Simulation summary

At the r²SCAN-D4//ωB97X-D3(BJ) level, the gas-phase dissociative electron attachment e⁻ + NMe3 → CH2NMe2⁻ + H (parent molecule: trimethylamine) (remark: not checked against measurements) shows a thermochemical threshold energy at 0 K of 4.10 eV.
At the HISS level, an O vacancy with added NH near the interface of amorphous HfO2 on amorphous In2O3 (1.3 Å into the amorphous In2O3 from interface 1) (remark: one site in one model; not checked against measurements) shows a binding energy (positive if bound) relative to a free NH radical (charge 0 before and after) of 4.42 eV.
According to r²SCAN+rVV10, Sn substituting for Mo in rhombohedral MoS2 (remark: the spin is unsure) has a unpaired electrons (charge 0) of 2, a unpaired electrons (charge -1) of 1, a unpaired electrons (charge -2) of 0.0, a local moment on the Sn atom (charge 0, in its PAW sphere) of 0.03 μB and a local moment on the Sn atom (charge -1, in its PAW sphere) of 0.02 μB.
At the HISS level, interstitial N2 in a-InGaZnO4 (cooling rate 270 K/ps) (site next to a void, relaxing at q = 0 to an N2 molecule with no N–metal bonds, Fermi level at the CBM, referenced to gas-phase N2) (remark: a learned potential made the glass; not checked against measurements; without dispersion; one site in one model) shows a formation energy (charge 0) of 0.16 eV.
According to HSE06 on r²SCAN geometries, an In atom (bonded to 5 O and 1 H; to 6 O without the defect; 1.99 Å from the defect) at an O vacancy holding one H (charge +1; as H on metal; the missing O was bonded to 2 In and 2 Zn; nearest metals Zn at 1.8 Å, In at 2.1 Å, In at 2.3 Å, Zn at 2.5 Å and In at 3.1 Å) in amorphous In-Ga-Zn oxide (In:Ga:Zn = 1:1:2) (remark: such values missed their lab check, which had only other elements; a learned potential made the glass; the sign means little, as η is near 1) has a quadrupole coupling C_Q of ¹¹⁵In of -145 MHz.
At the rev-vdW-DF2 level, the surface reaction cyclo[C(CH2CH2)CHCHCHCHCH](ads) → cyclo[C(CHCH2)CHCHCHCHCH](ads) + H(ads) on Ru(10-15) shows a C-H distance in the transition state (breaking bond) of 1.43 Å, a magnitude of the transition state's imaginary frequency (rigid slab) of 729 cm-1, a net Bader charge on the adsorbate in the transition state of -0.42 e and a zero-point correction to the forward barrier of -0.13 eV.
At the r²SCAN on HSE06 geometries level, Zn substituting for Al in α-Al2O3 (charge +1, spin 1, about C3 symmetry, nucleus: Al with 6 O at 1.84 to 1.98 Å, 1.9 Å from the atom with the most spin, mean of 3 alike) (remark: the isotropic part lacks core polarization) shows an isotropic ²⁷Al hyperfine coupling a of -5.62 MHz and an axial ²⁷Al hyperfine coupling b (A∥ = a + 2b) of 0.51 MHz.
According to DFT (PBEsol), Zn-substituted polar orthorhombic ZrO2 with Zn on 3.12% of cation sites and 1.56% of the O sites vacant to compensate it ((001) thin film under -2% biaxial strain, one quasirandom Zr31ZnO63 supercell) (remark: not checked against measurements) has a mean static permittivity (at fixed strain) of 25.7, a static permittivity normal to the film (at fixed strain) of 29.8, a mean optical permittivity of 5.48, a static permittivity along the long axis a (at fixed strain) of 21.2, a static permittivity along b (at fixed strain) of 25.9 and a static permittivity along the polar axis c (at fixed strain) of 29.8.
At the r²SCAN on HSE06 geometries level, P substituting for Si complexed with a Si monovacancy in 4H-SiC (S = 1 defect in 4H, Q = -1, occupying Si_h and Si_k, ~Cs symmetry) shows a net spin on all the C atoms of 1.92 electrons, a net spin on all the P atoms of 0.00 electrons and a net spin on all the Si atoms of 0.09 electrons.
At the rev-vdW-DF2 level, a (110)-oriented surface of Mo3Si in Pm-3n (outer planes as cut: Mo2/Si2/Mo2/Mo2 at depths of 0.0/0.9/1.7/2.6 Å) (remark: not checked against measurements) shows a work function of 4.18 eV.
According to r²SCAN on r²SCAN+rVV10 geometries, Ca in place of Al at the 180° domain wall on (21-30) in wurtzite AlN (an IDB* with a kink every 2½ cells, whose step moves those kinks, charge -1, one defect per 82 Å² of wall) (remark: not checked against measurements; uncorrected for its images' field, which can attract the wall) has a binding energy to the wall (positive if they attract) of 0.121 eV and a size of its energy difference between the two domains of 0.000 eV.
At the HSE06 on r²SCAN+rVV10 geometries level, Y_Ga at the 180° (10-10) domain wall in wurtzite GaN (inversion domain boundary of zigzag IDB* type, charge state 0, wall area per defect 99 Å², wall advancing as a flat plane) (remark: not checked against measurements) shows a barrier for the wall to step through the defect (easier direction) of 3.364 eV, a barrier for the wall to step through the defect (harder direction) of 3.580 eV, a highest overall climb for the wall to pass the defect (easier direction) of 3.566 eV, a highest overall climb for the wall to pass the defect (harder direction) of 3.587 eV and a barrier for the same area of wall without the defect of 3.425 eV.
At the r²SCAN ΔSCF on r²SCAN+rVV10 geometries level, a Cl atom (in Cl2P; bonded to P, and to Ni of the surface) of reacted PCl3 (split into Cl2P (on Ni and Si) and Cl (on Si)) on bare (010) surface of NiSi (space group Pnma, b < a and b < c) (adsorbate coverage of 0.89 per nm²) (remark: not checked against measurements; the thin slab distorts; the surface is metastable, as it has a lower form; other products may be lower) shows a core-level Cl 2p3/2 binding-energy shift (relative to Cl bonded to P in gaseous PCl3, after adding the adsorbate-free surface's work function) of -2.27 eV, an initial-state part of the Cl 2p3/2 shift (relative to Cl bonded to P in gaseous PCl3, after adding the adsorbate-free surface's work function) of 0.59 eV and a final-state (screening) part of the Cl 2p3/2 shift (relative to Cl bonded to P in gaseous PCl3, after adding the adsorbate-free surface's work function) of -2.86 eV.
According to rev-vdW-DF2, the C6H6* adlayer on β-Mo2N(001) (Mo/N termination) (slab cell with a surface area of 1.62 nm²) has a work function (2.5 per nm²) of 3.72 eV and a mean Bader charge per adsorbate (2.5 per nm²) of -0.81 e.
According to ωB97M-V//r²SCAN+rVV10, the reaction [C5H13O2Si]* + Ru(tmm)(CO)3 → [C5H13O2Si]Ru(tmm)(CO)2* + CO (Ru(tmm)(CO)3 = tricarbonyl(trimethylenemethane)ruthenium) at a full inhibitor layer of trimethoxy(propyl)silane (bound by Si(nPr)(OMe)3 + H* → SiC5H13O2* + CH4O; 2.8 per nm²) on amorphous SiO2 film surface with an areal OH density of 4.1/nm² (in-plane cell area 1.45 nm²) (remark: not checked against measurements; one patch of a glass that a learned potential made; the slab has a lower form) has a reaction energy (from the separated reactants to the adsorbed products) of 0.78 eV.
According to RPBE-D3//r²SCAN+rVV10, PH3 adsorbed on the hydroxylated monoclinic HfO2 (001) surface (7.6 bridging OH/nm²) (adsorbed as the whole molecule, 0.95 per square nanometre) (remark: not checked against measurements) has an adsorption energy (negative if bound) of -0.42 eV.
At the transition-state theory on rev-vdW-DF2//r²SCAN+rVV10 level, tetrakis(dimethylamido)hafnium adsorbed on a full inhibitor layer of benzenethiol (bound by PhSH → C6H5* + S* + ½ H2; 2.0 per nm²), less one molecule per cell, on clean W(110) surface (in-plane cell area 1.48 nm²) (remark: not checked against measurements; with estimated vibrations) shows a Arrhenius activation energy of molecular desorption (250 °C) of 1.40 eV, a log10 of the rate constant of molecular desorption in s⁻¹ (150 °C) of 7.0, a log10 of the rate constant of molecular desorption in s⁻¹ (250 °C) of 10.2 and a log10 of the rate constant of molecular desorption in s⁻¹ (350 °C) of 12.3.
At the r²SCAN+rVV10 level, the reaction OH* → O* + H* (ligand's decomposition on a metal; following H2O → OH* + H) on clean Rh(111) (in-plane supercell area 0.99 nm²) (remark: r2SCAN+rVV10's magnetism here may be an artefact) shows an activation barrier of 1.14 eV and a reverse barrier of 1.34 eV.
According to r²SCAN + T-matrix and Boltzmann transport, Mg on Al's site in zinc-blende AlAs in F-43m (charge -1, no free-carrier scattering, 1e20 defects/cm³) (remark: this method missed its lab check on dopants that give free carriers; the defect's scattering is probably a little low) has a mean phonon-defect scattering rate from the force-constant change alone (0.5 THz) of 0.0082 ns⁻¹, a mean phonon-defect scattering rate from the force-constant change alone (1 THz) of 0.15 ns⁻¹, a mean phonon-defect scattering rate from the force-constant change alone (1.5 THz) of 1.0 ns⁻¹, a mean phonon-defect scattering rate from the force-constant change alone (2 THz) of 8.8 ns⁻¹, a mean phonon-defect scattering rate from the force-constant change alone (3 THz) of 57 ns⁻¹ and a mean phonon-defect scattering rate from the force-constant change alone (4 THz) of 31 ns⁻¹.
According to HISS, Al_Ga-H complex near the a-HfO2/a-InGaZnO4 interface (within non-crystalline InGaZnO4, 1.0 Å from interface no. 1) (remark: one site in one model; not checked against measurements) has a passivation reaction energy (negative if exothermic) exchanging atoms with H2 molecules (Fermi level at mid-gap of amorphous InGaZnO4) of -2.79 eV.
At the optB88-vdW//rev-vdW-DF2 level, the decomposition of surface-bound CHCHCHCHCH to surface-bound CHCHCHCHC and hydrogen adatom on Ir(111) (remark: the same calculation in rev-vdW-DF2 missed its lab check) shows an activation barrier from the adsorbed reactant of 0.42 eV.
According to ωB97M-V/SMD//B3LYP-D4, the aqueous reaction with reactants HF and Si(OH)2(OSiH3)(CH2CH2CH2NH2) and products SiF(OH)2(CH2CH2CH2NH2) and SiH3(OH) (1 mol dm⁻³ in pure water, undissociated forms, no explicit solvent) (remark: checked against only a few measurements; the continuum hydrates HF too weakly) has a Gibbs energy of reaction at 25 °C of -26.1 kJ/mol and an electronic energy of reaction of -25.4 kJ/mol.
According to HSE06 (partly with r²SCAN force constants) + T-matrix and Boltzmann transport, interstitial Li in wurtzite ZnO in P63mc (charge +1, no free-carrier scattering, 1e20 defects/cm³, averaged over directions) (remark: the same calculation in r2SCAN missed its lab check on dopants that give free carriers; the defect's scattering is probably a little low) has a lattice thermal conductivity at 200 K of 67.0 W/(m K), a lattice thermal conductivity at 400 K of 30.7 W/(m K) and a lattice thermal conductivity at 600 K of 19.4 W/(m K).
According to a collision-limit estimate on ωB97M(2)//PBE0-D3(BJ), the gas-phase reaction AlH2I → AlHI + H (remark: not checked against measurements) has a log10 of an upper bound on the high-pressure rate constant in s⁻¹ (200 °C) of -21.4, a log10 of an upper bound on the high-pressure rate constant in s⁻¹ (300 °C) of -14.7 and a log10 of an upper bound on the high-pressure rate constant in s⁻¹ (400 °C) of -10.0.